First-principles data

crystal & system & method & remark & thermochemical threshold energy at 0 K [eV] \\
\hline
the gas-phase dissociative electron attachment e⁻ + VO2Cl → VO2 + Cl⁻ & - & CCSD(T)//ωB97X-D3(BJ) & not checked against measurements; some of this molecule's thresholds have a large triples correction & 1.01 \\
polar dissociation of an isolated TaF(OH) molecule to Ta(OH)⁺ and F⁻ by electron impact & - & B2GP-PLYP-D3(BJ)//ωB97X-D3(BJ) & not checked against measurements; a ground state's spin is unsure & 10.18 \\
electron-impact ion-pair formation from gas-phase SnCl$_3$(OSiH$_3$) yielding SnCl$_3$⁻ and rearranged SiH$_3$O⁺ & - & ωB97M-V//ωB97X-D3(BJ) & not checked against measurements & 5.82 \\
gas-phase dissociative electron attachment e⁻ + GaMe2(NMe2) → GaMe(NMe2) + CH3⁻ & - & PBE0-D3(BJ)//ωB97X-D3(BJ) & not checked against measurements & 3.25 \\
dissociative electron ionisation of isolated CF$_3$CHFCHF$_2$ (products: CHF$_2$CHF, CF$_3$⁺, 2 e⁻) & parent molecule: 1,1,1,2,3,3-hexafluoropropane & r2SCAN-D4//ωB97X-D3(BJ) & - & 12.78 \\
gas-phase dissociative ionization e⁻ + Ga(OMe)2 → Ga(OMe) + OCH3⁺ (rearranged) + 2 e⁻ & - & ωB97M-V//ωB97X-D3(BJ) & not checked against measurements & 8.56 \\
gas-phase dissociative ionization e⁻ + SiEtF3 → SiEtF2⁺ + F + 2 e⁻ & - & B2GP-PLYP-D3(BJ)//ωB97X-D3(BJ) & not checked against measurements & 14.45 \\
polar dissociation of an isolated AlCl2(NH2) molecule to AlCl(NH2)⁺ and Cl⁻ by electron impact & - & PBE0-D3(BJ)//ωB97X-D3(BJ) & not checked against measurements & 8.82 \\
dissociative electron ionisation of an isolated As(SH)$_2$ molecule into As(SH)⁺, neutral SH and 2 outgoing electrons & - & B2GP-PLYP-D3(BJ)//ωB97X-D3(BJ) & not checked against measurements & 10.64 \\
polar dissociation of an isolated POI molecule to PO⁺ and I⁻ by electron impact & - & ωB97M-V//ωB97X-D3(BJ) & not checked against measurements & 7.63 \\
polar dissociation of an isolated RhClBr$_2$ molecule to RhClBr⁺ and Br⁻ by electron impact & - & r2SCAN-D4//ωB97X-D3(BJ) & not checked against measurements; a ground state's spin is unsure & 8.24 \\
dissociative electron attachment to gas-phase GeBr$_4$ yielding Br⁻ and GeBr$_3$ & - & ωB97M-V//ωB97X-D3(BJ) & not checked against measurements & -0.26 \\
the gas-phase dissociative ionization e⁻ + Fe(CO)3(NH3) → Fe(CO)2(NH3)⁺ + CO + 2 e⁻ & - & ωB97M-V//ωB97X-D3(BJ) & not checked against measurements; far from the other functionals & 7.00 \\
dissociative electron ionisation of isolated W(CO)(PH$_3$) (products: W(PH$_3$), CO⁺, 2 e⁻) & - & ωB97M-V//ωB97X-D3(BJ) & not checked against measurements; a ground state's spin is unsure & 15.55 \\
dissociative ionization of gaseous WOI$_2$ into WI$_2$ + O⁺ + 2 e⁻ by electron impact & - & r2SCAN-D4//ωB97X-D3(BJ) & not checked against measurements & 21.48 \\
the gas-phase ion-pair formation e⁻ + TMDSO → (CH3)2SiHOSiH(CH2)CH3⁺ (rearranged) + H⁻ + e⁻ & parent molecule: 1,1,3,3-tetramethyldisiloxane & CCSD(T)//ωB97X-D3(BJ) & not checked against measurements & 9.18 \\
gas-phase dissociative ionization e⁻ + Te(tBu)F → TeF + tBu⁺ + 2 e⁻ & - & r2SCAN-D4//ωB97X-D3(BJ) & not checked against measurements & 8.67 \\
gas-phase dissociative ionization e⁻ + Rh(OMe)2 → Rh(OMe) + OCH3⁺ (rearranged) + 2 e⁻ & - & ωB97M-V//ωB97X-D3(BJ) & not checked against measurements; unsure, as CCSD(T) disagrees & 10.07 \\
dissociative electron attachment to gas-phase GaH(NH$_2$) yielding H⁻ and Ga(NH$_2$) & - & r2SCAN-D4//ωB97X-D3(BJ) & not checked against measurements & 0.76 \\
the gas-phase dissociative electron attachment e⁻ + C2F5CN → CF2CN + CF3⁻ & parent molecule: pentafluoropropionitrile & B2GP-PLYP-D3(BJ)//ωB97X-D3(BJ) & not checked against measurements & 1.98 \\
the gas-phase dissociative ionization e⁻ + SiH2(nBu) → SiH2⁺ + nBu + 2 e⁻ & - & B2GP-PLYP-D3(BJ)//ωB97X-D3(BJ) & not checked against measurements & 11.54 \\
gas-phase dissociative electron attachment e⁻ + Mo(NtBu)2(NH2) → Mo(NtBu)2 + NH2⁻ & - & B2GP-PLYP-D3(BJ)//ωB97X-D3(BJ) & not checked against measurements; a ground state's spin is unsure & 3.51 \\
dissociative electron ionisation of an isolated Hf(NH$_2$)$_4$ molecule into Hf(NH$_2$)$_3$⁺, neutral NH$_2$ and 2 outgoing electrons & - & B2GP-PLYP-D3(BJ)//ωB97X-D3(BJ) & not checked against measurements & 10.37 \\
polar dissociation of an isolated C$_2$F$_5$ molecule to CF$_3$CF⁺ and F⁻ by electron impact & parent molecule: pentafluoroethyl radical & r2SCAN-D4//ωB97X-D3(BJ) & not checked against measurements & 11.87 \\
the gas-phase dissociative electron attachment e⁻ + C2H2 → C2H + H⁻ & parent molecule: acetylene & CCSD(T)//ωB97X-D3(BJ) & not checked against measurements & 4.97 \\
electron-impact cracking of IrF(NH$_2$) gas to Ir(NH$_2$)⁺ + F + 2e⁻ & - & CCSD(T)//ωB97X-D3(BJ) & not checked against measurements; a ground state's spin is unsure & 12.89 \\
gas-phase ion-pair formation e⁻ + Si(allyl)Cl3 → Si(allyl)Cl2⁺ + Cl⁻ + e⁻ & - & B2GP-PLYP-D3(BJ)//ωB97X-D3(BJ) & not checked against measurements & 8.21 \\
gas-phase dissociative ionization e⁻ + Co(MeCp)H → Co(MeCp) + H⁺ + 2 e⁻ & - & ωB97M-V//ωB97X-D3(BJ) & not checked against measurements & 16.48 \\
electron-impact cracking of GeFI$_2$ gas to GeI$_2$⁺ + F + 2e⁻ & - & PBE0-D3(BJ)//ωB97X-D3(BJ) & not checked against measurements & 12.26 \\
reaction GeCl$_3$I(g) + e⁻ → GeCl$_3$⁻(g) + I(g) & - & CCSD(T)//ωB97X-D3(BJ) & not checked against measurements & -1.31 \\
EI fragmentation pathway ClF + e⁻ → Cl⁺ + F + 2e⁻ (gas phase) & - & CCSD(T)//ωB97X-D3(BJ) & not checked against measurements & 15.43 \\
gas-phase dissociative ionization e⁻ + Mo(CO)3(CNMe) → Mo(CO)2(CNMe) + CO⁺ + 2 e⁻ & CNMe: methyl isocyanide & r2SCAN-D4//ωB97X-D3(BJ) & not checked against measurements & 15.84 \\